Calculated properties

When a (10-10)-oriented hexagonal Rb2NaP surface in P6_3/mmc (18.2 Å film) is calculated with r²SCAN+SOC, the work function φ is 2.23 eV.

When Pt substituting for Ag in AgInSe2 in R-3m (1 in 7) is calculated with DFT (r2SCAN), the substitution energy is 1.01 eV.